When HfPt2Se6 (C2/m) is calculated with DFT (r2SCAN), the calculated Eg (direct) is 1.026 eV.